revTPSS run on AsGaInSb (R3m), +4.5% strain along the [0001] axis, no transverse cell relaxation finished: strain-induced change in total energy = 16.57 meV/atom, applied uniaxial stress (σ > 0 for tension) = 4.148 GPa
GFN1-xTB (tight binding) run on B3N2P (Imm2), +3% shear strain between [001] and [100] finished: strain-induced change in total energy = 5.736 meV/atom, σ_shear = 7.862 GPa